Cohesive energy: calculated and measured

Na2Cr2O7 (P-1): calculated: DFT (r2SCAN) 4.58 eV/atom | expt.: 4730.6 kJ/mol, or 4.4572 eV per atom (enthalpy of atomisation at 298.15 K)
Ti5O9 (P-1): calculated: DFT (r2SCAN) 6.78 eV/atom | expt.: 6.5731 eV per atom (triclinic, 0 K)
InCl3 (C2/m): calculated: DFT (r2SCAN) 2.97 eV/atom; r2SCAN+rVV10 3.11 eV/atom; RPA, on the r2SCAN+rVV10 structure 2.82 eV/atom; diffusion Monte Carlo, on the r2SCAN+rVV10 structure 3.04 eV/atom; DFT (PBE) 2.81 eV/atom; AFQMC, on the r2SCAN+rVV10 structure 3.05 eV/atom | expt.: 2.92 eV per atom (heats of formation)
Co2Al9 (P21/c): calculated: DFT (r2SCAN) 4.08 eV/atom | expt.: 3.88 eV per atom (derived from measured elemental cohesive energies and formation heat)
NbO (Pm-3m): calculated: DFT (PBE) 7.07 eV/atom; DFT (r2SCAN) 6.85 eV/atom; r2SCAN+rVV10 7.07 eV/atom | expt.: 7.3 eV per atom (heat of atomization of crystalline solid)
rock-salt RbF (Fm-3m): calculated: AFQMC, on the r2SCAN structure 3.76 eV/atom; DFT (r2SCAN) 3.68 eV/atom; diffusion Monte Carlo, on the r2SCAN structure 3.7 eV/atom; r2SCAN+rVV10 3.78 eV/atom; DFT (PBE) 3.62 eV/atom | expt.: 717 kJ/mol, or 3.72 eV per atom (heats of formation); 3.7 eV per atom (from formation heats); 3.55 eV per atom
CaCl2-type CaBr2: calculated: AFQMC on cohesion (with the RPA's size correction) 3.91 eV/atom; diffusion Monte Carlo, on the r2SCAN+rVV10 structure 3.92 eV/atom; RPA, on the r2SCAN+rVV10 structure 3.61 eV/atom; AFQMC, on the r2SCAN+rVV10 structure 3.91 eV/atom; DFT (PBE) 3.6 eV/atom; r2SCAN+rVV10 4.02 eV/atom; DFT (r2SCAN) 3.89 eV/atom | expt.: 257.3 kcal/mol, or 3.719 eV per atom (experimental atomization energy per formula unit); 263.8 kcal/mol, or 3.813 eV per atom (298 K); 3.76 eV per atom (heats of formation)
cotunnite-type ThS2: calculated: DFT (r2SCAN) 6.25 eV/atom; r2SCAN+rVV10 6.5 eV/atom | expt.: 6.15 eV per atom (heats of formation)